DFT results

one carbon atom introduced into the amorphous Ti35Al15N50 structure, in one cell, at the highest saddle of the easiest endless path, with nearby atoms N 1.41, N 1.41, Ti 2.08, Ti 2.24, Ti 2.51 Å away, without zero-point energy by PBEsol on rescaled r²SCAN geometries (remark: not checked against measurements; the glass itself settled at a saddle, which makes this unsure; for H in metallic glasses such barriers are mostly above the measured ones; a learned potential made the glass) → activation energy of permeation (per atom, from diamond) 2.45 eV